First-principles data

Mg8Pt4Pd2LiZn (P2/m)
functional: PBEsol
density of states N(E) averaged over approximately EF ± 0.4 eV: 0.326 states/eV per atom

Ag2CdGeSeTe3 (P1)
functional: r2SCAN
remark: doubtful: a label or description may not fit the structure that was computed
cell volume per atom: 30.7 Å³ per atom

MgAlNO (Pmc2_1)
functional: TASK
average electron effective mass: 0.35 m0

MgZrCo2 (Fm-3m)
functional: PBEsol
cell volume per atom: 14.1 Å³ per atom

LuAuSSe (C2/m)
functional: PBEsol
calculated direct band gap: 0.824 eV

W2MoSe3STe2 (P1), Cm-type order, 42% pairs of dissimilar atoms
functional: r²SCAN+D3(BJ)
cell volume per atom: 21.7 Å³ per atom

C4Br2F6Te (C2/c), at 3 GPa
functional: r²SCAN+rVV10
harmonic mean of the directional hole effective masses: 1.597 m0

Ga2B4N5Sb (P3m1)
functional: r2SCAN
density of states N(E) averaged over approximately EF ± 0.4 eV: 0.175 states/eV per atom